compound; symmetry; functional; r2SCAN λ⟨ω²⟩ with spin-orbit correction where applied [meV²]; ω_log (r2SCAN, with any SOC correction) [meV]
ScHf₃N; Pmn2₁; Eliashberg theory (on r²SCAN's linear response, with PBEsol's spin-orbit correction); 218; 17.0
YScSe₂; R3m; r2SCAN; 68; 17.6
ZrN; P63/mmc; r2SCAN; 288; 35.3
Ir₂Pt; P3̄m1; Eliashberg theory (on r²SCAN's linear response, with PBEsol's spin-orbit correction); 130; 15.2